{"compound": "aqueous Si-N acid hydrolysis of Si(OH)3-NHSi(OH)3 (SiN cluster model) with H3O⁺", "system": "3 additional explicit water molecules, 1 M etchant, associative mechanism", "method": "ωB97M-V/C-PCM//B3LYP-D4", "remark": "this method missed its lab check; ωB97M-V's Si-N barriers are far below those from measured etch rates", "Gibbs energy barrier at 25 °C (largest rise from the reactants or any minimum reached first) [kJ/mol]": 31.3, "log10 of the Eyring rate per bond in s⁻¹ (25 °C, 1 mol/L of etchant)": 7.3}
{"compound": "bare TiN(100)", "system": "reaction Ru(tmm)(CO)3 → C7H5O3Ru* + H* (by C-H scission, with the H going to the surface's N; Ru(tmm)(CO)3 = tricarbonyl(trimethylenemethane)ruthenium), 1.16 nm² cell", "method": "RPBE//r²SCAN+rVV10", "remark": "r2SCAN+rVV10 missed its lab check on barriers", "activation barrier (from the adsorbed state) [eV]": 1.25, "transition-state energy (relative to the separated reactants) [eV]": 1.87}
{"compound": "a-InGaZnO4 (cooling rate 270 K/ps)", "system": "In atom (neighbours O at 2.11, 2.12, 2.12, 2.17 and 2.21 Å; nearest metal Zn at 3.13 Å; 4.8 Å from the defect) at an O vacancy (charge +1; the missing O was bonded to 1 In, 1 Ga and 2 Zn; nearest metals Ga at 1.9 Å, In at 2.2 Å, Zn at 2.4 Å, Zn at 2.6 Å and Ga at 3.4 Å)", "method": "LAK on r²SCAN geometries", "remark": "a learned potential made the glass; this form is never the stable one in HSE06", "net s spin on the atom (in its PAW sphere) [electrons]": 0.001, "net p spin on the atom (in its PAW sphere) [electrons]": 0.001, "net d spin on the atom (in its PAW sphere) [electrons]": 0.001}
{"compound": "RuO(C6H6)* → Ru(C6H6)* + O* on Ru(0001)", "method": "optB88-vdW//rev-vdW-DF2", "remark": "this method puts whole depositions too far uphill", "reaction energy (each species adsorbed separately) [eV]": -0.66}
{"compound": "gas-phase dissociation Zn(dmae)2 → Zn(dmae) + dmae", "system": "dmae: 2-dimethylaminoethoxo", "method": "B2GP-PLYP-D3(BJ)//ωB97X-D3(BJ)", "remark": "not checked against measurements", "bond dissociation energy at 0 K [eV]": 4.38}
{"compound": "gas-phase ligand exchange CoCp(CO)2 + AlH3 → CoH(CO)2 + AlH2Cp", "method": "r²SCAN-D4 on a saddle from the learned potential OrbMol-v2", "remark": "not checked against measurements; DFT didn't confirm this saddle", "transition-state electronic energy relative to the separated reactants (singlet path, step 1 of 2) [kJ/mol]": 23.8}
{"compound": "oxygen vacancy with incorporated hydrogen near the interface of amorphous SiO2 on amorphous InGaZnO4, model 2", "system": "d_int = 2.3 Å (in a-InGaZnO4, from interface #1)", "method": "TASK", "remark": "one site in one model; one charge is only metastable; the glass itself may hold the carrier; the passivant doesn't stay bonded at the defect; a nearby site is lower; a lower state of another sort isn't counted; includes a wider rearrangement of the stack; an unsure charge correction; the same calculation in HSE06 missed its lab check", "transition level above valence band of amorphous InGaZnO4 (+3/+1) [eV]": 2.51}
{"compound": "wurtzite Zn0.67Mg0.33O with Se on 8.33% of the anion sites", "system": "stress-free, one quasi-random Zn32Mg16O44Se4 cell", "method": "LDA", "remark": "not checked against measurements", "electromechanical coupling kt² [%]": 10.7}
{"compound": "clean NiSi(010) (Pnma setting, b the shortest axis)", "system": "Si atom (bonded to 2 H and I, and to Si of the surface) of intact adsorbed SiH2I2, at a coverage of 0.89/nm²", "method": "r²SCAN+rVV10", "remark": "the thin slab distorts; the surface is metastable, as it has a lower form; partly dissociated, with a bond stretched by over 18%; at best metastable, as a reacted form is lower", "shortest bond length Si-H [Å]": 1.48, "longest bond length Si-H [Å]": 1.49, "bond length Si-I [Å]": 2.73, "bond length Si-Si (to the surface) [Å]": 2.38, "height above the adsorbate-free surface's top heavy atom [Å]": 2.2}
{"compound": "bare RuAl(110)", "system": "surface Ru atom (bonded to 6 Al and 4 Ru, and to Cl of the adsorbate; 0.2 Å above the adsorbate-free surface's top heavy atom; one of 4 alike) beside intact adsorbed NbCl5, coverage 1.00 per nm²", "method": "RPBE ΔSCF on r²SCAN+rVV10 geometries", "remark": "its lab check passed, but had no case like this; at best metastable, as a reacted form is lower", "core-level Ru 3d5/2 binding-energy shift (relative to the substrate's own line) [eV]": 0.26}
{"compound": "orthorhombic Zr-Al compound ZrAl", "space_group": "Cmcm", "system": "Zr self-interstitial", "method": "RPBE + transition-state theory with r²SCAN vibrations", "remark": "the same calculation in r2SCAN missed its lab check on diffusion in compounds; its lowest form is Zr on Al's site plus Al interstitial", "log10 of the defect's own diffusion coefficient in cm²/s at 300 °C (along a)": -13.0}
{"compound": "AlN (wurtzite), Ca content 16.7% and Zr content 16.7% of cation sites", "system": "(0001) thin film under -1% biaxial strain, one quasirandom Al32Ca8Zr8N48 supercell", "method": "r²SCAN+rVV10", "remark": "not checked against measurements", "longitudinal sound speed along c at open circuit [km/s]": 8.39}